DFT results

Q: What does r2SCAN give for C54 TiSi2 (010) (#70) (terminated by Si over Ti)?
A: The outer atoms move out from slab middle (Si) is -0.19 Å.

Q: What does r²SCAN+rVV10 give for Sr4SeS3 (31-1) (#12) (terminated by Sr4SeS3 over Sr4SeS3)?
A: The outer atoms move out from slab middle (Sr) is -0.06 Å, the outer atoms move out from slab middle (S) is -0.02 Å and the outer atoms move out from slab middle (Se) is 0.10 Å.

Task: estimate the r²SCAN+rVV10 result for Rb5GeP3 (100) (#62) (terminated by Rb over Rb) (remark: The ionisation energy lies outside the usual range, so it may be wrong).
Answer: outer atoms move out from slab middle (Rb) -0.28 Å

Task: estimate the r²SCAN+rVV10 result for RbBiSiS4 (001) (#14) (terminated by Rb over S).
Answer: outer atoms move out from slab middle (Rb) -0.19 Å